Compound, Symmetry, System, Theory, Remark, Result
hexagonal WN₂, P-6m2, -1% [1-100] uniaxial strain, SevenNet-0 (machine-learned potential), -, "strain energy 0.591 meV/atom; uniaxial stress (+ tensile, − compressive) -1.949 GPa"
orthorhombic MgZnSnO₄, Imma, +1.6% (001) biaxial strain, SevenNet-l3i5 (machine-learned potential), -, mean atomic volume 12.0 Å³ per atom
tetragonal AsMnO₃, I4mm, -, GGA-PBE, -, net spin moment 0.18 μ_B/atom
macedonite (PbTiO₃), -, -1.6% (001) biaxial strain, HSE03, -, theoretical electronic band gap 2.69 eV
tetragonal TiAlC₂, P4/mmm, -, r2SCAN meta-GGA, -, c13 139.1 GPa; c33 377.3 GPa; c44 103.0 GPa; Hill-averaged Poisson ratio 0.277; longitudinal wave speed c_L in a polycrystal 9.686 km/s; S-wave velocity of the polycrystalline material 5.381 km/s
TiSnSi8C10, R3m, -, GGA-PBEsol, -, G_H 113.1 GPa; aggregate Young's modulus Y (VRH) 286.1 GPa; c11 410.4 GPa; c12 114.9 GPa; c13 75.62 GPa; c33 472.9 GPa
trigonal CoNiCu, P3m1, -3% [1-100] uniaxial strain, EAM (force field), -, mean atomic volume 11.1 Å³ per atom
monoclinic HfZrTi₂O₈, C2/m, "biaxially strained by +1% in the (100) plane, cell otherwise fixed", GGA-PBEsol, doubtful, CBM effective mass 0.98 m_e